Calculations on AgSc<sub>2</sub>La (space group P4mm, #99) with r2SCAN meta-GGA (remark: metallic, and in good metals electrons carry most of the heat) yield a ratio of bulk modulus to shear modulus of 1.99, a speed of sound (longitudinal) of 4.05 km s⁻¹, a shear-wave speed c<sub>s</sub> of 2.22 km s⁻¹, a mean sound speed of 2.47 km s⁻¹, a T<sub>Debye</sub> of 249 K and a minimum lattice thermal conductivity κ<sub>min</sub> of 0.54 W/mK.

Calculations on lithium hexafluorophosphate (LiPF<sub>6</sub>) (space group R-3, #148) with r2SCAN meta-GGA yield a ratio of bulk modulus to shear modulus of 1.07, a speed of sound (longitudinal) of 4.27 km s⁻¹, a shear-wave speed c<sub>s</sub> of 2.75 km s⁻¹, a mean sound speed of 3.02 km s⁻¹, a T<sub>Debye</sub> of 409 K and a minimum lattice thermal conductivity κ<sub>min</sub> of 1.1 W/mK.